DFT results

tetragonal CsCuO in I4/mmm, temperature: 300; Boltzmann equation in r2SCAN+U; mean phonon thermal conductivity κph at 300 K calculated using r2SCAN with a Hubbard U correction 1.23 W/m-K; minimum over directions of the lattice thermal conductivity κl at 300 K from Boltzmann transport using r2SCAN with a Hubbard U correction 1.18 W/m-K; κ_lat anisotropy ratio (max/min) at 300 K from BTE calculations using r2SCAN with a Hubbard U correction 1.12; average frequency-normalised phonon broadening at 300 K from r2SCAN+U Boltzmann transport calculations 4.30 %; coherence fraction κC/κL at 300 K (r2SCAN+U, BTE) 12.00 %